Ge$_3$RhSr (I4mm) (external pressure of 5 GPa) was studied in hybrid DFT (HSE06), where its mean atomic volume equals 19 Å³/atom.
Within vdW-DF3-opt1, Al$_3$CuRh$_2$ (P4/mmm) (remark: doubtful: it includes the strain energy of another functional's geometry) is found to have an E$_f$ of -0.8 eV atom⁻¹.
Ag$_2$CsNaSe$_2$ (P$\bar{3}$m1) was studied in DFT (r2SCAN), where its mean atomic volume equals 27 Å³/atom.
Within hybrid DFT (HSE06), AcCs$_2$LaS$_3$Se (Pm) is found to have an E$_f$ of -2.1 eV atom⁻¹.